Y diffusion along the coincidence interface of Rh(111) with O-terminated α-quartz SiO2(0001), matched at 13:4 surface cells, rotated by 13.9°, SiO2 strained by -1.5% and -1.5%
functional: DFT-PBEsol
remark: the same calculation in r2SCAN missed its lab check; an idealized interface; metastable, as the host can rebuild around the defect; the defect probably lies lower away from the interface
segregation energy from its most stable site in bulk Rh (negative if bound): -4.93 eV

diffusion of B along the fcc Rh Σ5 (210)[001] symmetric tilt GB
functional: DFT-PBEsol
remark: the same calculation in r2SCAN missed its lab check
segregation energy from its most stable site in bulk Rh (negative if bound): -1.27 eV